{"formula": "CoCrRhSe4", "sg": "Cm", "case": "spins parallel", "xc": "r2SCAN", "largest local magnetic moment (spin contribution) [Bohr magnetons]": 2.857}
{"formula": "C14 ZrMn2", "sg": "P63/mmc", "case": "spins ferromagnetic", "xc": "r2SCAN", "computed band gap Eg [eV]": 0.0}